CsRbFCl in P4mm, +1% uniaxial strain along [110] by PBE → energy relative to the unstrained cell 0.226 meV/atom, uniaxial stress, positive in tension 0.259 GPa
ordered Hf$_{0.5}$Ti$_{0.5}$O$_2$ in Pc, ε_[100] = +1%, uniaxial by PBE → calculated smallest direct gap 2.874 eV
NbTi$_3$Ge$_4$Si$_4$ in C2 by PET-OMat-S (machine-learned potential) → bulk modulus 133 GPa
CsRbLiInCl6 in F-43m by HSE06@PBE → calculated smallest direct gap 4.351 eV